DFT results

With GGA-PBEsol, we obtain for HfFe6Ge6 (space group #191) (-2.4% biaxial strain in (10-10), no Poisson relaxation) a calculated energy gap of 0.00 eV.